Crystal & Symmetry & System & Theory & Remark & Result & measured \\
\hline
CaLa$_{3}$Rh$_{2}$Si$_{2}$ & No. 1 & - & DFT-r2SCAN & - & density 5.982 g/cm³; mean distance to the nearest neighbour 2.636 Å; lattice constant a 6.969 Å; lattice constant b 7.059 Å; lattice constant c 9.188 Å; mean distance from the Rh site to its 2 nearest neighbours 2.457 Å & - \\
In$_{3}$AlP$_{3}$As & No. 156 & - & DFT-r2SCAN & - & density 4.481 g/cm³; mean distance to the nearest neighbour 2.496 Å; lattice constant a 4.120 Å; lattice constant c 13.59 Å; mean distance from the Al site to its 4 nearest neighbours 2.450 Å & - \\
Fr$_{2}$KI$_{3}$ & No. 164 & ordered, space group P$\bar{3}$m1, 17% unlike pairs & DFT-HSE06 & - & density 4.225 g/cm³; mean distance to the nearest neighbour 3.823 Å; lattice constant a 5.413 Å; lattice constant c 26.82 Å & - \\
Mn$_{2}$CuGaN & No. 123 & - & DFT-r2SCAN & not the ground state & density 6.881 g/cm³; mean distance to the nearest neighbour 2.138 Å; lattice constant a 3.979 Å; lattice constant c 3.920 Å; mean distance from the Cu site to its 2 nearest neighbours 1.960 Å & - \\
Sr$_{3}$Mg$_{2}$Ag$_{2}$Bi$_{4}$ & No. 164 & - & DFT-r2SCAN & - & density 6.597 g/cm³; mean distance to the nearest neighbour 3.050 Å; lattice constant a 4.870 Å; lattice constant c 16.70 Å; mean distance from the Bi site to its first shell of neighbours 2.899 Å & - \\
PbI$_{4}$ (plumbic iodide) & No. 121 & - & r2SCAN+D3(BJ) & - & density 5.178 g/cm³; mean distance to the nearest neighbour 2.790 Å; lattice constant a 6.149 Å; lattice constant c 12.12 Å; mean distance from the Pb site to its 4 nearest neighbours 2.790 Å & - \\
Ta$_{3}$MoC$_{4}$ & No. 166 & - & DFT-r2SCAN & - & density 13.05 g/cm³; mean distance to the nearest neighbour 2.216 Å; lattice constant a 3.143 Å; lattice constant c 30.64 Å; mean distance from the Ta site to its 6 nearest neighbours 2.222 Å & - \\
MoCu & Pmma & - & DFT-r2SCAN & - & density 9.692 g/cm³; mean distance to the nearest neighbour 2.606 Å; lattice constant a 4.363 Å; lattice constant b 2.638 Å; lattice constant c 4.749 Å; mean distance from the Cu site to its 12 nearest neighbours 2.681 Å & - \\
Ti3Pt12Cu & P4/mmm & - & DFT-r2SCAN & - & density 17.76 g/cm³; mean distance to the nearest neighbour 2.726 Å; lattice constant a 3.911 Å; lattice constant c 15.57 Å; mean distance from the Ti site to its 12 nearest neighbours 2.762 Å & - \\
CuInSn & No. 119 & - & DFT-r2SCAN & - & density 7.715 g/cm³; mean distance to the nearest neighbour 2.749 Å & - \\
AlYZn$_{2}$ & No. 225 & - & DFT-PBEsol & - & density 5.768 g/cm³; mean distance to the nearest neighbour 2.846 Å; lattice constant a 6.573 Å; mean distance from the Zn site to its 8 nearest neighbours 2.846 Å & - \\
Pt$_{2}$Ni$_{3}$ & No. 71 & - & DFT-PBEsol & - & density 15.19 g/cm³; mean distance to the nearest neighbour 2.544 Å; lattice constant a 2.656 Å; lattice constant b 3.560 Å; lattice constant c 13.09 Å; mean distance from the Pt site to its 12 nearest neighbours 2.605 Å & - \\
Ti$_{2}$MnPt$_{2}$CoAl$_{2}$ & No. 5 & - & DFT-PBEsol & not the ground state & density 10.05 g/cm³; mean distance to the nearest neighbour 2.579 Å; lattice constant a 5.967 Å; lattice constant b 18.20 Å; lattice constant c 5.966 Å; β of the conventional cell 90.01 ° & - \\
ScNi$_{4}$Zn & No. 216 & (001)-plane biaxial strain: +1.5% & DFT-r2SCAN & - & density 7.554 g/cm³; mean distance to the nearest neighbour 2.479 Å; shortest distance from Zn to its first shell of neighbours 2.739 Å; longest distance from Zn to its first shell of neighbours 2.910 Å; strain normal to the (001) plane -1.466 % & - \\
Rh$_{3}$NiAl$_{6}$ & No. 38 & - & DFT-PBEsol & - & density 6.556 g/cm³; mean distance to the nearest neighbour 2.535 Å; lattice constant a 4.367 Å; lattice constant b 4.366 Å; lattice constant c 14.06 Å; mean distance from the Rh site to its 14 nearest neighbours 2.769 Å & - \\
Nb$_{3}$TiSi$_{2}$Sn$_{2}$ & No. 156 & - & DFT-r2SCAN & - & density 6.758 g/cm³; mean distance to the nearest neighbour 2.591 Å; lattice constant a 3.635 Å; lattice constant c 13.32 Å; mean distance from the Si site to its 6 nearest neighbours 2.501 Å & - \\
Si3Ge6C & R3m & - & DFT-PBEsol & - & density 4.482 g/cm³; mean distance to the nearest neighbour 2.269 Å; lattice constant a 3.816 Å; lattice constant c 46.89 Å; mean distance from the Si site to its first shell of neighbours 2.311 Å & - \\
Cr$_{2}$In$_{2}$C & No. 194 & - & DFT-PBEsol & - & density 7.981 g/cm³; mean distance to the nearest neighbour 2.314 Å; lattice constant a 3.014 Å; lattice constant c 18.28 Å; mean distance from the Cr site to its 3 nearest neighbours 1.987 Å & - \\
Li$_{2}$PbGeS$_{3}$Se & No. 36 & ordered, space group Cm, 39% unlike pairs & DFT-HSE06 & - & density 4.510 g/cm³; mean distance to the nearest neighbour 2.389 Å; lattice constant a 9.255 Å; lattice constant b 9.380 Å; lattice constant c 7.954 Å & - \\
Ta$_{3}$VC$_{2}$P$_{2}$ & No. 164 & - & DFT-r2SCAN & - & density 10.94 g/cm³; mean distance to the nearest neighbour 2.262 Å; lattice constant a 3.250 Å; lattice constant c 22.56 Å; mean distance from the Ta site to its 3 nearest neighbours 2.207 Å & - \\
Sr$_{2}$Mg$_{2}$ZnAu$_{3}$Al$_{4}$ & No. 8 & - & DFT-r2SCAN & - & density 6.345 g/cm³; mean distance to the nearest neighbour 2.772 Å; lattice constant a 16.91 Å; lattice constant b 4.448 Å; lattice constant c 7.729 Å; β of the conventional cell 117.2 ° & - \\
Pb$_{2}$SnCd$_{2}$Te$_{5}$ & No. 160 & - & DFT-PBEsol & - & density 7.663 g/cm³; mean distance to the nearest neighbour 3.097 Å; lattice constant a 4.408 Å; lattice constant c 53.94 Å; mean distance from the Cd site to its 6 nearest neighbours 3.034 Å & - \\
In$_{5}$SnAsP$_{2}$Te & No. 1 & - & DFT-r2SCAN & - & density 5.270 g/cm³; mean distance to the nearest neighbour 2.634 Å; lattice constant a 6.235 Å; lattice constant b 7.587 Å; lattice constant c 7.649 Å; mean distance from the P site to its 4 nearest neighbours 2.581 Å & - \\
Cu$_{3}$AgGa$_{5}$ & No. 119 & - & DFT-r2SCAN & - & density 7.382 g/cm³; mean distance to the nearest neighbour 2.485 Å; lattice constant a 4.079 Å; lattice constant c 17.50 Å; mean distance from the Ga site to its first shell of neighbours 2.644 Å & - \\
CaLiSb$_{2}$ & No. 139 & - & DFT-PBEsol & - & density 4.925 g/cm³; mean distance to the nearest neighbour 2.936 Å; lattice constant a 4.337 Å; lattice constant c 20.84 Å; mean distance from the Li site to its 8 nearest neighbours 2.902 Å & - \\
Se (elemental selenium) & No. 12 & external pressure of 8 GPa & rVV10 & doubtful: the k-mesh, or the interpolation on it, may be too coarse & density 5.934 g/cm³; mean distance to the nearest neighbour 2.285 Å; shortest distance from Se to another atom 2.285 Å & Se (hexagonal chains, P3121) at ambient pressure: density = 4.81 g/cm³ (298 K) \\
Mg$_{2}$AgAu$_{3}$Cd$_{10}$ & No. 8 & - & DFT-r2SCAN & - & density 9.580 g/cm³; mean distance to the nearest neighbour 2.822 Å; lattice constant a 11.16 Å; lattice constant b 9.441 Å; lattice constant c 6.414 Å; β of the conventional cell 106.2 ° & - \\
Ta$_{4}$V$_{6}$PbSi & No. 164 & - & DFT-r2SCAN & - & density 11.27 g/cm³; mean distance to the nearest neighbour 2.606 Å; lattice constant a 5.020 Å; lattice constant c 8.541 Å; mean distance from the Pb site to its 12 nearest neighbours 2.830 Å & - \\
Ti$_{3}$NbSe$_{8}$ & No. 187 & - & r2SCAN+D3(BJ) & - & density 5.534 g/cm³; mean distance to the nearest neighbour 2.573 Å; lattice constant a 3.478 Å; lattice constant c 24.87 Å; mean distance from the Ti site to its 6 nearest neighbours 2.565 Å & - \\
Ga7N3As3Sb & Imm2 & - & DFT-r2SCAN & - & density 5.795 g/cm³; mean distance to the nearest neighbour 2.218 Å; lattice constant a 3.678 Å; lattice constant b 3.729 Å; lattice constant c 36.63 Å; mean distance from the Ga site to its first shell of neighbours 2.199 Å & - \\
Pd$_{3}$Al & No. 225 & - & DFT-r2SCAN & - & density 9.819 g/cm³; mean distance to the nearest neighbour 2.669 Å; lattice constant a 6.164 Å; shortest distance from Pd to another atom 2.669 Å & - \\
Mg$_{2}$SeTe & No. 8 & Cm ordering & DFT-HSE06 & - & density 3.559 g/cm³; mean distance to the nearest neighbour 2.642 Å; lattice constant a 14.23 Å; lattice constant b 8.781 Å; lattice constant c 10.43 Å; β of the conventional cell 133.0 ° & - \\